DFT results

GGA-PBE predicts that TaOsAuZn (space group P4mm, tetragonal) (at 8 GPa) has a calculated band gap of 0.00 eV. AM05 gives Ni3Si2 (space group P-6m2) a calculated band gap of 0.00 eV. HSE06 predicts that AuCuO2 (space group R-3m) has a calculated band gap of 0.00 eV. rev-vdW-DF2 gives GeSSe (space group C2/m, monoclinic) a calculated band gap of 0.00 eV. HSE06@PBE gives B6N5As (space group R32, rhombohedral) a calculated band gap of 2.28 eV. GGA-PBEsol gives MgCdSSe (space group R3m, rhombohedral) a calculated band gap of 0.76 eV. r2SCAN+rVV10 predicts that W2GeSiTe8 (space group Pmmm, orthorhombic) has a calculated band gap of 0.00 eV. WC gives Sc2O3 (space group R3m, rhombohedral) (+2.4% uniaxial strain along [11-20]) a calculated band gap of 2.94 eV. In experiments on unstrained Sc2O3 (Ia-3), the band gap is 6.0 eV (approximate). PBE+D3 predicts that ordered KCl0.75Br0.25 (space group R-3m, rhombohedral) (+3% biaxial strain in the (0001) plane, other dimensions held) has a calculated band gap of 4.32 eV. LDA (VWN) predicts that Tl2SnCl6 (space group Fm-3m, cubic) (at 1 GPa) has a calculated band gap of 2.02 eV. r2SCAN0 gives ferroelectric LiTaO3 (space group R3c, rhombohedral) (+2.25% biaxial strain in the (0001) plane) a calculated band gap of 6.27 eV. In experiments on unstrained LiTaO3 (R3c), the band gap is 4.7 eV. AM05 gives LiZn3 (space group I4/mmm, tetragonal) (on the lattice of LiCu3) a calculated band gap of 0.00 eV.